Calculated properties

Task: estimate the WC result for Be2Zn3CdSeS3Te2 [P1] (remark: doubtful: it includes the strain energy of another functional's geometry).
Answer: energy of mixing from Be2Zn3CdSe4Te2 and Be2Zn3CdS4Te2 in the P1 structure 8.444 meV/atom

Q: What does r²SCAN+SOC give for ordered BeZn1.5Cd0.5SeSTe [P1]?
A: The energy of mixing from Be2Zn3CdSe4Te2 and Be2Zn3CdS4Te2 in the P1 structure is 12.76 meV/atom.